DFT results

r²SCAN+U run on ZnCoCrO4 (space group P-4m2) finished: maximum on-site magnetic moment = 2.41 Bohr magnetons, saturation magnetization = 0.00 T, energy of the lowest non-ferromagnetic order relative to the ferromagnetic state = -25.6 meV per magnetic atom
DFT-r2SCAN run on Ag3CuF5 (space group P4/mbm, #127) finished: maximum on-site magnetic moment = 0.73 Bohr magnetons, saturation magnetization = 0.00 T, energy of the lowest non-ferromagnetic order relative to the ferromagnetic state = -68.2 meV per magnetic atom
DFT-HSE06 run on LiMnPd2O4 (space group Cccm, #66) finished: maximum on-site magnetic moment = 3.21 Bohr magnetons, saturation magnetization = 0.00 T
DFT-r2SCAN run on UTa3WC5 (space group R3m, #160) (remark: the magnetic order is undecided) finished: maximum on-site magnetic moment = 0.98 Bohr magnetons, saturation magnetization = 0.00 T, spin polarization ratio at the Fermi energy (absolute value) = 0.0 %, energy of the lowest non-ferromagnetic order relative to the ferromagnetic state = -3 meV per magnetic atom
DFT-HSE06 run on Sc2TcO5 (space group C2/m, #12) finished: maximum on-site magnetic moment = 1.31 Bohr magnetons, saturation magnetization = 0.00 T
r²SCAN+U run on MnAsO2F (space group Pmn21, #31) finished: maximum on-site magnetic moment = 4.13 Bohr magnetons, saturation magnetization = 0.00 T, energy of the lowest non-ferromagnetic order relative to the ferromagnetic state = -15.2 meV per magnetic atom
r²SCAN+rVV10 run on Rb2CrP2 (space group C2/m, #12) finished: maximum on-site magnetic moment = 1.86 Bohr magnetons, saturation magnetization = 0.00 T, energy of the lowest non-ferromagnetic order relative to the ferromagnetic state = -31 meV per magnetic atom
r²SCAN+U run on Rb2FeTiO4 (space group Cmc21, #36) (remark: the magnetic order is undecided) finished: maximum on-site magnetic moment = 3.25 Bohr magnetons, saturation magnetization = 0.00 T, energy of the lowest non-ferromagnetic order relative to the ferromagnetic state = 0.0 meV per magnetic atom